Crystal  Functional  Remark  Barrier to pass through the sheet from where it lands [eV]
one Bi atom on free-standing monolayer h-BN with a single B vacancy whose 3 rim atoms are replaced by O  HSE06+rVV10 on r²SCAN+rVV10 geometries  not checked against measurements; assumes that the spin changes freely  6.11